N$_{6}$TiZr$_{5}$ (space group No. 12), dilute Pt dopant
functional: r²SCAN
heat of solution of Pt: 2.43 eV
heat of solution of Pt at saturation: 2.96 eV
change of volume by one atom of Pt: 6.1 Å³

CoNiSi$_{4}$ (space group No. 123), dilute Pt dopant
functional: r²SCAN
heat of solution of Pt: -1.24 eV
heat of solution of Pt at saturation: 0.14 eV
change of volume by one atom of Pt: 9.8 Å³

Hf$_{4}$N$_{5}$Zr (space group No. 87), dilute Pt dopant
functional: r²SCAN
heat of solution of Pt: 2.43 eV
heat of solution of Pt at saturation: 3.31 eV
change of volume by one atom of Pt: 17.6 Å³

GaHf$_{2}$N (space group No. 194), dilute Pt dopant
functional: r²SCAN
heat of solution of Pt: -1.06 eV
heat of solution of Pt at saturation: 0.86 eV
change of volume by one atom of Pt: 0.8 Å³

rocksalt NZr, dilute Pt dopant
functional: r²SCAN
heat of solution of Pt: 2.17 eV
heat of solution of Pt at saturation: 4.07 eV
change of volume by one atom of Pt: 17.6 Å³

Fe$_{7}$V$_{6}$ (space group No. 166), dilute Pt dopant
functional: r²SCAN
heat of solution of Pt: -1.09 eV
heat of solution of Pt at saturation: 0.89 eV
change of volume by one atom of Pt: 5.2 Å³

beta-V2N (space group P-31m), dilute Pt solute
functional: r²SCAN
heat of solution of Pt: 2.60 eV
heat of solution of Pt at saturation: 3.39 eV
change of volume by one atom of Pt: 4.8 Å³